Simulation summary

crystal & system & functional & ZPE correction [eV] \\
\hline
gaseous SiCl3(hmds) & name: (bis(trimethylsilyl)amino)trichlorosilane & ωB97X-D3(BJ) & 6.493 \\
gaseous Hf(NMe2)3(OSiH3) & name: tris(dimethylamido)(siloxo)hafnium & ωB97X-D3(BJ) & 7.471 \\